Simulation summary

Calculations on Sb₂AsBr₂ (space group #12) with r2SCAN+rVV10 yield a net magnetization of 0.00 μB/atom.
With HSE06+D3, we obtain for MnFe2O2F4 (space group P42/mnm) a net magnetization of 0.00 μB/atom.
Calculations on HfBeN₂ (space group #156) with GGA-PBE yield a net magnetization of 0.00 μB/atom.
Calculations on V₄Mn₃Cs₄O₁₅ (space group #146) with r2SCAN+U yield a net magnetization of 0.00 μB/atom.